{"formula": "Li₆Mg₇HfP₈", "sg": "F4̄3m", "xc": "r2SCANh", "total magnetic moment per atom [μB per atom]": 0.00}
{"formula": "InAl3N4", "sg": "R3m", "xc": "r2SCAN", "total magnetic moment per atom [μB per atom]": 0.00}
{"formula": "La₂Cu₂O₅", "sg": "Pnma", "xc": "r2SCAN+U", "total magnetic moment per atom [μB per atom]": 0.00}
{"formula": "SrTiCu", "sg": "I4/mmm", "xc": "r2SCAN", "total magnetic moment per atom [μB per atom]": 0.05}
{"formula": "InSbTe", "sg": "P3̄m1", "xc": "r2SCAN+rVV10", "total magnetic moment per atom [μB per atom]": 0.00}
{"formula": "ZnHf2O5", "sg": "Cmc21", "xc": "r2SCAN", "total magnetic moment per atom [μB per atom]": 0.00}
{"formula": "Mn₃IrSn", "sg": "P2₁3", "xc": "r2SCAN", "total magnetic moment per atom [μB per atom]": 0.00}
{"formula": "LiNi₃Fe₃O₈", "sg": "R3̄m", "xc": "r2SCAN", "total magnetic moment per atom [μB per atom]": 0.20}
{"formula": "Sr₆CoRuSi", "sg": "P1̄", "xc": "r2SCAN", "total magnetic moment per atom [μB per atom]": 0.00}
{"formula": "CaPtGa2O5", "sg": "Cmcm", "xc": "r2SCAN", "total magnetic moment per atom [μB per atom]": 0.00}
{"formula": "Cd₄AsPBr₂", "sg": "I4̄2m", "xc": "r2SCAN+rVV10", "total magnetic moment per atom [μB per atom]": 0.00}
{"formula": "ScAl₃N₄", "sg": "Pm3̄m", "xc": "r2SCAN", "total magnetic moment per atom [μB per atom]": 0.00}
{"formula": "CsK4BaMg8Ga8(NO)F48·2H2O", "sg": "P1", "xc": "r2SCAN", "total magnetic moment per atom [μB per atom]": 0.00}
{"formula": "LiBO₂", "sg": "Cc", "xc": "r2SCAN", "total magnetic moment per atom [μB per atom]": 0.00}
{"formula": "Ti₁₁CrAl₆N₆", "sg": "P31m", "xc": "r2SCAN", "total magnetic moment per atom [μB per atom]": 0.00}
{"formula": "AlTiSe3", "sg": "P21/m", "xc": "r2SCAN+rVV10", "remark": "the magnetic order is undecided", "total magnetic moment per atom [μB per atom]": 0.20}
{"formula": "AlSi3", "sg": "R3m", "xc": "r2SCAN", "total magnetic moment per atom [μB per atom]": 0.00}
{"formula": "CoTiW2S6", "sg": "Pmmn", "xc": "r2SCAN+rVV10", "total magnetic moment per atom [μB per atom]": 0.00}
{"formula": "Sb₂SiSe₅", "sg": "P1̄", "xc": "HSE06+D3", "total magnetic moment per atom [μB per atom]": 0.00}
{"formula": "Li2MgFeO4", "sg": "Pmn21", "xc": "r2SCAN+U", "total magnetic moment per atom [μB per atom]": 0.50}
{"formula": "Mg₃HfO₅", "sg": "P1̄", "xc": "r2SCAN", "total magnetic moment per atom [μB per atom]": 0.00}
{"formula": "GeAs₂S", "sg": "R3m", "xc": "rev-vdW-DF2", "total magnetic moment per atom [μB per atom]": 0.00}
{"formula": "Y₃ScSi₃", "sg": "Cc", "xc": "r2SCAN", "remark": "the magnetic order is undecided", "total magnetic moment per atom [μB per atom]": 0.15}
{"formula": "PtIn₂Se₅", "sg": "I4₁/amd", "xc": "r2SCAN+rVV10", "total magnetic moment per atom [μB per atom]": 0.00}